Calculated properties

At the optB86b-vdW level, Zr₂ZnGe in P4/mmm (remark: doubtful: it includes the strain energy of another functional's geometry) shows an E_f of -0.41 eV per atom. According to GGA-PBEsol, K₆O₂S in P3̄1m has an E_f of -1.03 eV per atom. At the GGA-PBEsol level, VTiSi in I4/mmm shows an E_f of -0.45 eV per atom. According to GGA-PBEsol, Ti3TaNb2W3Al3 in Cmm2 has an E_f of -0.23 eV per atom.